HSEsol predicts that Cu2AlBSe4 in #82 (-1.5% axial strain in the [001] direction) has a lowest optical phonon at the zone centre (negative if imaginary) of 67.18 cm⁻¹.

SevenNet-l3i5 (machine-learned potential) gives ZnInNO in #26 a lowest optical phonon at the zone centre (negative if imaginary) of 74.12 cm⁻¹.

PET-MAD-S 1.6 (machine-learned potential) gives CaGaIn5 intermetallic in #123 a lowest optical phonon at the zone centre (negative if imaginary) of 19.90 cm⁻¹.

r²SCAN gives the rubidium potassium gold phosphide RbKAuP in #11 a lowest optical phonon at the zone centre (negative if imaginary) of 41.38 cm⁻¹.

BEEF-vdW gives YRhPdIn intermetallic in #216 a lowest optical phonon at the zone centre (negative if imaginary) of 95.65 cm⁻¹.

HSE predicts that the yttrium zirconium nitride Y2ZrN3 in #164 (pressure: 8 GPa) has a lowest optical phonon at the zone centre (negative if imaginary) of 145.6 cm⁻¹.

GGA-PBEsol gives SrCa2In2As4 in C2/m a lowest optical phonon at the zone centre (negative if imaginary) of 58.75 cm⁻¹.

r²SCAN gives the potassium sodium vanadium oxide KNa2VO4 in #121 a lowest optical phonon at the zone centre (negative if imaginary) of 122.4 cm⁻¹.